Computed values

free-standing (001) slab of polar orthorhombic (Pca21) ZrO2 with 6 cation layers, polarization along c, 1×2 cell, OH⁻-capped positive face and H⁺-capped negative face with 2 of each per cell, 1 Y replacing Zr with 1 extra H on interstitial sites per 53 Å² cell, dopants in the outermost cation layer of the H⁺-capped face; r2SCAN+rVV10 (remark: not checked against measurements); E_sol (bixbyite Y2O3 and H2O consumed, monoclinic ZrO2 released): -1.571 eV per Y
a free-standing (001) film of 6 cation layers cut from antipolar orthorhombic (Pbca) HfO2, indexed on a 10.0 × 5.2 × 5.0 Å cell, bare, doped with 2 Y for Hf and 1 O vacancy per 52 Å² cell, dopants in the second cation layer; r2SCAN on r2SCAN+rVV10 geometries (remark: not checked against measurements; includes a lasting rearrangement of the host; includes a move of the O vacancy to the surface); E_sol (from bixbyite Y2O3, releasing m-HfO2): 0.024 eV per Y; doping-induced change in the vacuum level difference (dopant-side surface minus opposite surface): -0.53 eV
free-standing (010) slab of polar orthorhombic (Pca21) Hf0.5Zr0.5O2 with 6 cation layers, polar axis c, Hf and Zr in alternate planes, 2×1 cell, bare, doped with 2 Y for Hf and 1 O vacancy per 53 Å² cell, dopants in the outermost cation layer; PBEsol on r2SCAN+rVV10 geometries (remark: not checked against measurements); E_sol (from bixbyite Y2O3, releasing m-HfO2): -0.095 eV per Y; doping-induced change in the vacuum level difference (dopant-side surface minus opposite surface): -1.54 eV
a free-standing (10-10) film of 6 cation layers cut from wurtzite (P63mc) AlN, 3×2 cell, bare, doped with 1 Y for Al per 92 Å² cell, dopants in the outermost cation layer; PBEsol on r2SCAN+rVV10 geometries (remark: not checked against measurements); solution energy (taking up rock-salt YN and giving off wurtzite AlN): -0.155 eV per Y; doping-induced change in the vacuum level difference (dopant-side surface minus opposite surface): -0.83 eV
isolated slab of 6 cation layers cleaved from bulk rutile TiO2 (P42/mnm) along the (110) plane, 2×1, bare, 1 Y for Ti and 1 interstitial H per cell (38 Å²), dopants in the cation layer just beneath the outermost one; PBEsol on r2SCAN+rVV10 geometries (remark: not checked against measurements); solution energy (taking up bixbyite Y2O3 and H2O and giving off rutile TiO2): 0.498 eV per Y; doping-induced change in the vacuum level difference (dopant-side surface minus opposite surface): 0.22 eV